With PET-OMAD-S (machine-learned potential), we obtain for orthorhombic MgPt5 (Cmmm, orthorhombic) (-0.75% uniaxial strain parallel to [100]) (remark: without LO-TO splitting) a maximum zone-center phonon frequency (no LO-TO splitting) of 295 cm-1. Calculations on cubic Zr6ZnAg (Pm-3, cubic) with PBEsol (remark: without LO-TO splitting) yield a maximum zone-center phonon frequency (no LO-TO splitting) of 229 cm-1. With r2SCAN, we obtain for orthorhombic Ag2SiTe3 (Imm2, orthorhombic) (remark: without LO-TO splitting) a maximum zone-center phonon frequency (no LO-TO splitting) of 359 cm-1. With PBEsol, we obtain for trigonal RuCu2Al2 (P3m1, trigonal) (remark: without LO-TO splitting) a maximum zone-center phonon frequency (no LO-TO splitting) of 390 cm-1. With HSE06, we obtain for Ca2InGaAs2 (P4mm) (at 3 GPa) (remark: without LO-TO splitting) a maximum zone-center phonon frequency (no LO-TO splitting) of 272 cm-1. With r2SCAN, we obtain for trigonal BaMg2SbBi (P3m1, trigonal) (remark: without LO-TO splitting) a maximum zone-center phonon frequency (no LO-TO splitting) of 239 cm-1. Calculations on tetragonal SrAlPdGe2 (I-4m2, tetragonal) with PET-MAD-S 1.6 (machine-learned potential) (remark: without LO-TO splitting) yield a maximum zone-center phonon frequency (no LO-TO splitting) of 302 cm-1. With PBEsol, we obtain for LaRuCoAs2 (I-4m2) (remark: without LO-TO splitting) a maximum zone-center phonon frequency (no LO-TO splitting) of 303 cm-1. Calculations on hexagonal AlC2 (P6/mmm, hexagonal) (in the unit cell of AlB2) with SOGGA (remark: without LO-TO splitting) yield a maximum zone-center phonon frequency (no LO-TO splitting) of 371 cm-1. With PBEsol, we obtain for ZnPb4SSe4 (Imm2) (remark: without LO-TO splitting) a maximum zone-center phonon frequency (no LO-TO splitting) of 189 cm-1. Calculations on monoclinic Ag4AuSn (C2, monoclinic) with PBEsol (remark: without LO-TO splitting) yield a maximum zone-center phonon frequency (no LO-TO splitting) of 163 cm-1. Calculations on orthorhombic PbSi5C2 (Amm2, orthorhombic) with r2SCAN (remark: without LO-TO splitting) yield a maximum zone-center phonon frequency (no LO-TO splitting) of 737 cm-1. Calculations on rhombohedral alite (Ca3SiO5) (-0.5% uniaxial strain parallel to [0001]) with r2SCAN (remark: without LO-TO splitting) yield a maximum zone-center phonon frequency (no LO-TO splitting) of 976 cm-1. With LDA+U, we obtain for cubic Rb3VO4 (P-43m, cubic) (remark: without LO-TO splitting) a maximum zone-center phonon frequency (no LO-TO splitting) of 824 cm-1. Calculations on Ba3In2O6 (I4/mmm) (+3% shear strain between [110] and [001]) with r2SCAN (remark: without LO-TO splitting) yield a maximum zone-center phonon frequency (no LO-TO splitting) of 567 cm-1. Calculations on tetragonal ordered ZnSe0.25S0.5Te0.25 (I-4, tetragonal) (ε_biax = -2% in the (100) plane) with PBEsol (remark: without LO-TO splitting) yield a maximum zone-center phonon frequency (no LO-TO splitting) of 317 cm-1. Calculations on TeS2 (R-3m) (-2% biaxial strain in the (0001) plane) with vdW-DF3-opt2 (remark: without LO-TO splitting) yield a maximum zone-center phonon frequency (no LO-TO splitting) of 311 cm-1. Calculations on SrMg2TeO6 (R-3) (at 2.5 GPa) with r2SCAN (remark: without LO-TO splitting) yield a maximum zone-center phonon frequency (no LO-TO splitting) of 765 cm-1. Calculations on tetragonal MgGa2Zn2 (I4/mmm, tetragonal) with MACE-MPA-0 (machine-learned potential) (remark: without LO-TO splitting) yield a maximum zone-center phonon frequency (no LO-TO splitting) of 223 cm-1. With r2SCAN, we obtain for trigonal Ba3Hf2SnO9 (P-3m1, trigonal) (remark: without LO-TO splitting) a maximum zone-center phonon frequency (no LO-TO splitting) of 795 cm-1. With PBEsol, we obtain for trigonal Li6OTe2 (P-3m1, trigonal) (remark: without LO-TO splitting) a maximum zone-center phonon frequency (no LO-TO splitting) of 523 cm-1. With HSE06, we obtain for tetragonal PbHg2MgTe4 (I-4, tetragonal) (in the unit cell of CdHg2MgTe4) (remark: without LO-TO splitting) a maximum zone-center phonon frequency (no LO-TO splitting) of 266 cm-1. With rev-vdW-DF2, we obtain for tetragonal InBi (P4/nmm, tetragonal) (ε_biax = +1.6% in the (001) plane) (remark: without LO-TO splitting) a maximum zone-center phonon frequency (no LO-TO splitting) of 107 cm-1. Calculations on orthorhombic GeIBr (Pmn2_1, orthorhombic) with r2SCAN+rVV10 (remark: without LO-TO splitting) yield a maximum zone-center phonon frequency (no LO-TO splitting) of 197 cm-1.